Formula  Symmetry  System  Method  Remark  Result
Cu2Mg(PO4)2  P1  temperature: 300, mass of: Mg, mass: 63.5  Boltzmann equation in the hybrid HSE06, with Mg's mass set to 63.5  without scattering by spins  κ_ph,b (300 K, HSE06 BTE, modified mass for one atomic species) 5.25 W/m-K; κ_lat,c (300 K, BTE, HSE06, mass substitution on one element) 6.27 W/m-K
grattarolaite (Fe3O3(PO4))  -  temperature: 300, mass of: O, mass: 4.0  Boltzmann equation in the hybrid HSE06, with O's mass set to 4  without scattering by spins  κ_ph,b (300 K, HSE06 BTE, modified mass for one atomic species) 9.79 W/m-K; κ_lat,c (300 K, BTE, HSE06, mass substitution on one element) 9.51 W/m-K
beta-chromium phosphate  Cmcm  temperature: 300, mass of: Cr, mass: 69.7  Boltzmann equation in the hybrid HSE06, with Cr's mass set to 69.7  without scattering by spins  κ_ph,b (300 K, HSE06 BTE, modified mass for one atomic species) 26.55 W/m-K; κ_lat,c (300 K, BTE, HSE06, mass substitution on one element) 24.78 W/m-K
NiTeO4  P21/c  temperature: 300, grain: 20, mass of: Te, mass: 72.6  Boltzmann equation in the hybrid HSE06, with Te's mass set to 72.6  without scattering by spins  κ_ph,b (300 K, HSE06 BTE, modified mass for one atomic species) 15.83 W/m-K; κ_lat,c (300 K, BTE, HSE06, mass substitution on one element) 22.65 W/m-K; κ_l,avg (grain size 20 nm, T = 300 K, BTE/HSE06, mass of one species changed) 6.77 W/m-K